insertion reaction NiCl2 + SiF2 → Ni(SiClF2)Cl in the gas phase by PBE0-D3(BJ)//ωB97X-D3(BJ) (remark: the same calculation in ωB97M-V missed its lab check on activation energies; spin-contaminated) => activation enthalpy at 298 K (from separated reactants, singlet path) 13.9 kJ/mol
the gas-phase ligand exchange NbBr5 + SiH2Cl2 → NbHBr4 + SiHBrCl2 by PBE0-D3(BJ)//ωB97X-D3(BJ) (remark: not checked against measurements) => activation enthalpy at 298 K (from separated reactants, singlet path) 49.4 kJ/mol
MgO, Rh-on-Mg substitution, charge -1, spin 1, about Oh symmetry, nucleus: Mg with 6 O at 1.97 to 2.12 Å, 4.25 Å from the atom with the most spin, mean of 6 alike by DD-PBE0 on HSE06 geometries (remark: the isotropic part lacks core polarization) => isotropic ²⁵Mg hyperfine coupling a -1.90 MHz, axial ²⁵Mg hyperfine coupling b (A∥ = a + 2b) -0.19 MHz
the reaction Rh(MeCp)(chd)* → Rh(chd)* + (MeCp)* on Rh(211) precovered with 1.7 (MeCp) per nm², 1.78 nm² cell, chd: 1,3-cyclohexadiene by harmonic transition-state theory on r²SCAN+rVV10//rev-vdW-DF2 (remark: the same calculation in rev-vdW-DF2 missed its lab check on clean surfaces' barriers; an adsorbed state may be short-lived; the layer has a lower arrangement that the search missed; the barrier may be far too high, as the top wasn't joined to the reactant; no saddle, as the path falls straight to the products; the slab's lower magnetic state isn't used; may be too fast, as any rise to the separated fragments isn't counted) => log10 of the forward rate constant in s⁻¹ (200 °C) 10.0, log10 of the forward rate constant in s⁻¹ (300 °C) 10.4, log10 of the forward rate constant in s⁻¹ (400 °C) 10.7
Ho-substituted m-phase Hf0.5Zr0.5O2 (P21/c) with a Ho cation fraction of 18.8% and a compensating O-vacancy fraction of 4.69%, stress-free, one quasi-random Hf13Zr13Ho6O61 cell by r²SCAN+rVV10 => mean Bader charge of Ho 2.20 e, mean Bader charge of Hf 2.72 e, mean Bader charge of Zr 2.66 e, mean Bader charge of O -1.36 e
W(110) with half a monolayer of O adsorbed at three-fold hollows in a (2×1) pattern, C atom (in C2H6N; bonded to 3 H and N; one of 2 alike) of the adsorbed product of the step Hf(NMe2)4 → Hf(NMe2)3* + NMe2*, coverage 0.88 per nm² by RPBE ΔSCF on r²SCAN+rVV10 geometries (remark: its lab check passed, but had no case like this; the product may have lower forms) => core-level C 1s binding energy (from the Fermi level, calibrated to one measured line) 285.26 eV
HF2⁻-induced splitting of ScCl2(H2O)-OSc(OH)2(H2O) (Sc2O3 model cluster) at its Sc–O bond under aqueous conditions, 3 further explicit waters, etchant at 1 mol/L, a path on which the metal first binds the new group by ωB97M-V/C-PCM//B3LYP-D4 (remark: this method missed its lab check; includes the metal's uptake of water; the metal may hold too few waters; forms with a further bridge, which can be much lower, were left out) => Gibbs energy of the third intermediate relative to the separated reactants (with the bond whole and a new group other than water on the metal, 25 °C) -177.1 kJ/mol, Gibbs energy of the fourth transition state relative to the separated reactants (Sc-O breaks, 25 °C) -152.7 kJ/mol, Gibbs energy of the product complex relative to the separated reactants (25 °C) -188.2 kJ/mol
H-terminated Si(100)-(2×1) (one H per dimer atom), one impact of a neutral 25 eV Ne atom, incident along the normal, on a line that passes 1.92 Å from Si 1.2 Å below the top and 0.14 Å from Si 2.5 Å below the top, slab at 0 K, at the moment of the greatest force on the projectile by r²SCAN molecular dynamics (remark: the slab is thin for this impact; one trajectory, not a mean) => depth of the projectile (below the host's highest atom, negative above it) 1.39 Å
gaseous LaEt3⁻, doublet, anion of: triethyllanthanum by ωB97X-D3(BJ) => Hirshfeld charge on the La atom 0.19 e, Hirshfeld charge on each ethyl ligand -0.39 e, Hirshfeld spin population on the La atom 0.91, Hirshfeld spin population on each ethyl ligand 0.03
monolayer WSe2, one impact of a neutral 25 eV Ar atom, incident along the normal, aimed at a point 0.1 Å from the highest W atom, on a line that passes 1.84 Å from Se at the top and 1.87 Å from Se at the top, slab at 0 K, depths below the host's highest atom, negative above it by r²SCAN molecular dynamics (remark: one trajectory, not a mean) => gain in potential energy (at 1.2 fs) -0.02 eV, gain in potential energy (at 7.1 fs) 0.10 eV, gain in potential energy (at 13.1 fs) 1.00 eV, gain in potential energy (at 19.2 fs) 4.67 eV, gain in potential energy (at 26.4 fs) 13.01 eV, gain in potential energy (at 42.9 fs) 17.21 eV
freestanding (001)-oriented tetragonal ZrO2 (P42/nmc) thin film with a thickness of 2 cation layers, indexed on a 3.6 × 3.6 × 5.2 Å cell, with 2 H2O taken up on each face per 26 Å² cell by one-shot HSE06 on r²SCAN+rVV10 orbitals and geometries (remark: not checked against measurements; it may have no barrier to the lower form; sensitive to the arrangement of H; only metastable; the k-mesh can miss a band edge) => electron affinity (from the bulk band edge, face with the higher vacuum level) 1.05 eV, electron affinity (from the bulk band edge, face with the lower vacuum level) 0.43 eV
bare AlN(10-10) surface, surface Al atom (bonded to 3 N, and to Cl of the adsorbate; level with the adsorbate-free surface's top heavy atom; one of 2 alike) beside reacted Si2Cl6 (split into Cl4Si2 (on Al and N) and 2 × Cl (on Al)), coverage 1.08 per nm² by r²SCAN ΔSCF on r²SCAN+rVV10 geometries (remark: its lab check passed, but had no case like this; its calibration, in a metal, may not carry over; other products may be lower) => core-level Al 2p3/2 binding energy (from the vacuum level of the adsorbate-free surface, calibrated to one measured line) 79.26 eV